DFT results

compound, space group, case, functional, remark, result
double perovskite NaLa2TaO6, -, +0.8% biaxial strain in the (100) plane, revTPSS, -, computed band gap 4.15 eV
TiTaAl6, No. 12, -, DFT-r2SCAN, -, density of states within about 0.2 eV of the Fermi level 0.300 states/eV per atom
VNi7, Fm-3m, -, DFT-r2SCAN, doubtful: it includes the strain energy of another functional's geometry, formation energy -0.04 eV per atom
SiBr4, No. 217, at 0.5 GPa, PBEsol+D3(BJ), -, hole mass (harmonic mean over directions) 1.550 m_e
PbSiGe2, No. 38, -1.6% uniaxial strain along [100], DFT-r2SCAN, -, "density of states within about 0.2 eV of the Fermi level 0.070 states/eV per atom; energy relative to the unstrained cell 2.264 meV/atom; uniaxial stress, positive in tension -1.662 GPa"
YLuIn2O6, No. 164, -, DFT-HSE06, -, computed band gap 3.49 eV
FeI4, No. 121, -, r2SCAN+rVV10, -, density of states within about 0.2 eV of the Fermi level 0.783 states/eV per atom; spin polarisation near the Fermi level 78.61 %; largest spin moment on one atom 3.554 μB
NbMoWPt2Si6, P1, P1 order with 100% unlike pairs, DFT-HSE06, "doubtful: the average over energy may be far from the value at the Fermi level itself, and can even change the other way", density of states within about 0.4 eV of the Fermi level 0.354 states/eV per atom
NbW3C4, No. 42, -, DFT-HSE06, -, density of states within about 0.2 eV of the Fermi level 0.264 states/eV per atom
InAl3Sb2As2, No. 160, -1.5% biaxial strain in the (0001) plane, DFT-HSE06, -, lattice constant a 4.184 Å; lattice constant c 42.30 Å; density 4.578 g/cm³; mean distance to the nearest neighbour 2.549 Å; shortest distance from Al to its first shell of neighbours 2.464 Å; longest distance from Al to its first shell of neighbours 2.665 Å
TiSnPt2S8, C2/m, -, DFT-r2SCAN, -, volume 21.1 Å³ per atom
Ni2Cu7, No. 71, -, EAM (force field), -, volume 11.6 Å³ per atom